Simulation summary

ωB97X-D3(BJ) run on gaseous SO(OH), name: hydroxooxosulfur finished: center-to-ligand d_min(S–O) = 1.467 angstrom, maximum centre-to-ligand S–O distance = 1.629 angstrom, O–S–O interatomic angle = 108 °